EV93 run on tetragonal Zn6S2Se3Te (space group #115), neutral Zn vacancy (site 3 of 3), 24 atoms per supercell (remark: doubtful: the moment doesn't fit the electron count, so bands are partly filled on this k-mesh) finished: total magnetization of the cell = 0.724 μ_B, largest local magnetic moment (spin contribution) = 0.263 μ_B
DFT-PBEsol run on rhombohedral Ba3NaSbO6 (space group #167), neutral Na on the Sb site, 44 atoms per supercell finished: total magnetization of the cell = 4 μ_B, largest local magnetic moment (spin contribution) = 0.491 μ_B
DFT-r2SCAN run on tetragonal MnSr2Te2F2 (space group #115), neutral Sr vacancy, 28 atoms per supercell (remark: doubtful) finished: total magnetization of the cell = 0.443 μ_B, largest local magnetic moment (spin contribution) = 4.390 μ_B
r²SCAN+rVV10 run on rhombohedral CoLa2Ba2Te2O12 (space group #148), neutral O vacancy (next to 1 Te), 38 atoms per supercell finished: total magnetization of the cell = 6 μ_B, largest local magnetic moment (spin contribution) = 2.632 μ_B
DFT-PBEsol run on ilmenite-type lithium niobate, Ba on the Nb site, 1-in-8 replacement finished: total magnetization of the cell = 3 μ_B, largest local magnetic moment (spin contribution) = 0.494 μ_B
DFT-r2SCAN run on tetragonal Pd14MnTi (space group #123), neutral C interstitial, 32 atoms per supercell (remark: doubtful) finished: total magnetization of the cell = 10.16 μ_B
DFT (LDA) run on Ca3SbBr3 (space group Pm-3m), neutral Br vacancy, 28-atom cell (remark: doubtful) finished: total magnetization of the cell = 0.000 μ_B, largest local magnetic moment (spin contribution) = 0.000 μ_B
DFT-PBEsol run on cubic Ca2Nb2O7 (calcium pyroniobate) (space group #227), Ba on the Nb site, 1-in-8 replacement finished: total magnetization of the cell = 3 μ_B, largest local magnetic moment (spin contribution) = 0.437 μ_B